{"formula": "NiLaSrO₄", "sg": "I4mm, No. 107", "case": "wavelength: 555, thickness: 200", "xc": "r2SCAN meta-GGA", "colour coordinate b*": 10, "C* value in CIELAB colour space": 10, "solar absorptance of a flat surface [%]": 72, "luminous transmittance in daylight (200 nm film) [%]": 4}
{"formula": "Y₂LaCaTe₄", "sg": "P4/mmm, No. 123", "case": "wavelength: 555, thickness: 200", "xc": "DFT (PBEsol)", "colour coordinate b*": -16, "C* value in CIELAB colour space": 16, "solar absorptance of a flat surface [%]": 56, "luminous transmittance in daylight (200 nm film) [%]": 5, "width of the energy window where the principal components of Re ε differ in sign [eV]": 0.00, "reflectance contrast between polarisations at 555 nm [points]": 1}
{"formula": "Pr2ZnGe4", "sg": "Pnma", "case": "wavelength: 633, thickness: 10", "xc": "DFT (PBEsol)", "colour coordinate b*": 3, "C* value in CIELAB colour space": 3, "solar absorptance of a flat surface [%]": 38, "luminous transmittance in daylight (10 nm film) [%]": 20, "width of the energy window where the principal components of Re ε differ in sign [eV]": 0.00, "reflectance contrast between polarisations at 633 nm [points]": 7}
{"formula": "rock-salt YTe", "sg": "Fm-3m", "case": "wavelength: 633, thickness: 10", "xc": "DFT (PBEsol)", "colour coordinate b*": 1, "C* value in CIELAB colour space": 23, "solar absorptance of a flat surface [%]": 45, "luminous transmittance in daylight (10 nm film) [%]": 73, "width of the energy window where the principal components of Re ε differ in sign [eV]": 0.00, "reflectance contrast between polarisations at 633 nm [points]": 0}
{"formula": "ScSiS", "sg": "P3m1", "case": "wavelength: 633, thickness: 10", "xc": "DFT (PBEsol)", "colour coordinate b*": -9, "C* value in CIELAB colour space": 9, "solar absorptance of a flat surface [%]": 53, "luminous transmittance in daylight (10 nm film) [%]": 62, "width of the energy window where the principal components of Re ε differ in sign [eV]": 0.00, "reflectance contrast between polarisations at 633 nm [points]": 14}
{"formula": "La3CuNi2O9", "sg": "P-3c1", "case": "wavelength: 633, thickness: 10", "xc": "r2SCAN meta-GGA", "colour coordinate b*": 12, "C* value in CIELAB colour space": 12, "solar absorptance of a flat surface [%]": 66, "luminous transmittance in daylight (10 nm film) [%]": 49, "width of the energy window where the principal components of Re ε differ in sign [eV]": 0.00, "reflectance contrast between polarisations at 633 nm [points]": 2}
{"formula": "Sc3NCl3", "sg": "I4132", "case": "wavelength: 1000, thickness: 10", "xc": "r2SCAN meta-GGA", "colour coordinate b*": 16, "C* value in CIELAB colour space": 16, "solar absorptance of a flat surface [%]": 58, "luminous transmittance in daylight (10 nm film) [%]": 56, "width of the energy window where the principal components of Re ε differ in sign [eV]": 0.00, "reflectance contrast between polarisations at 1000 nm [points]": 0}
{"formula": "Th₂P₃S", "sg": "Pmma, No. 51", "case": "wavelength: 633, thickness: 10", "xc": "r2SCAN meta-GGA", "colour coordinate b*": -9, "C* value in CIELAB colour space": 9, "solar absorptance of a flat surface [%]": 56, "luminous transmittance in daylight (10 nm film) [%]": 43, "width of the energy window where the principal components of Re ε differ in sign [eV]": 1.10, "reflectance contrast between polarisations at 633 nm [points]": 11}
{"formula": "AlLa₂I₃", "sg": "P-3m1, No. 164", "case": "wavelength: 555, thickness: 200", "xc": "r2SCAN meta-GGA", "colour coordinate b*": 7, "C* value in CIELAB colour space": 15, "solar absorptance of a flat surface [%]": 71, "luminous transmittance in daylight (200 nm film) [%]": 2, "width of the energy window where the principal components of Re ε differ in sign [eV]": 0.47, "reflectance contrast between polarisations at 555 nm [points]": 3}
{"formula": "Nd₃Na₂Te₂Se₃", "sg": "R3m, No. 160", "case": "wavelength: 633, thickness: 10", "xc": "r2SCAN meta-GGA", "colour coordinate b*": -5, "C* value in CIELAB colour space": 5, "solar absorptance of a flat surface [%]": 75, "luminous transmittance in daylight (10 nm film) [%]": 78, "width of the energy window where the principal components of Re ε differ in sign [eV]": 0.46, "reflectance contrast between polarisations at 633 nm [points]": 3}
{"formula": "Hf₄FeS₈", "sg": "F-43m, No. 216", "case": "wavelength: 555, thickness: 200", "xc": "r²SCAN+rVV10", "colour coordinate b*": -9, "C* value in CIELAB colour space": 9, "solar absorptance of a flat surface [%]": 70, "luminous transmittance in daylight (200 nm film) [%]": 5}
{"formula": "Ru₇LiN", "sg": "Imm2, No. 44", "case": "wavelength: 633, thickness: 10", "xc": "r2SCAN meta-GGA", "colour coordinate b*": -1, "C* value in CIELAB colour space": 1, "solar absorptance of a flat surface [%]": 31, "luminous transmittance in daylight (10 nm film) [%]": 8, "width of the energy window where the principal components of Re ε differ in sign [eV]": 0.00, "reflectance contrast between polarisations at 633 nm [points]": 3}
{"formula": "CdAu₆Y₂", "sg": "I4/mmm, No. 139", "case": "wavelength: 633, thickness: 10", "xc": "r2SCAN meta-GGA", "colour coordinate b*": 9, "C* value in CIELAB colour space": 9, "solar absorptance of a flat surface [%]": 35, "luminous transmittance in daylight (10 nm film) [%]": 32, "width of the energy window where the principal components of Re ε differ in sign [eV]": 0.00, "reflectance contrast between polarisations at 633 nm [points]": 16}
{"formula": "Mo₂U₂C₃", "sg": "C2/m, No. 12", "case": "wavelength: 633, thickness: 10", "xc": "r2SCAN meta-GGA", "colour coordinate b*": 4, "C* value in CIELAB colour space": 5, "solar absorptance of a flat surface [%]": 46, "luminous transmittance in daylight (10 nm film) [%]": 24, "width of the energy window where the principal components of Re ε differ in sign [eV]": 0.00, "reflectance contrast between polarisations at 633 nm [points]": 14}
{"formula": "Cu₃Ge₁₈O₃₂", "sg": "Pm, No. 6", "case": "wavelength: 555, thickness: 200", "xc": "r2SCAN meta-GGA", "colour coordinate b*": 5, "C* value in CIELAB colour space": 9, "solar absorptance of a flat surface [%]": 75, "luminous transmittance in daylight (200 nm film) [%]": 4, "width of the energy window where the principal components of Re ε differ in sign [eV]": 0.10, "reflectance contrast between polarisations at 555 nm [points]": 9}